Computed values

We ran a mean-field microkinetic model on r²SCAN+rVV10//rev-vdW-DF2 (worse than guessing on published processes) on thermal (plasma-free) ALD of Rh on Rh(111), RhCl3 + NH3 chemistry (doses: 10 Pa for 2 s then 100 Pa for 10 s, with 5 s purges) (remark: this model missed its lab check; depends on steps whose barriers are unknown; the slab's lower magnetic state isn't used; unlimited, CVD-like growth from an endless supply of gas) and found that its net per-cycle Rh growth at 300 °C is 0.75 atoms/nm² and its net per-cycle Rh growth at 400 °C is 5.1 atoms/nm².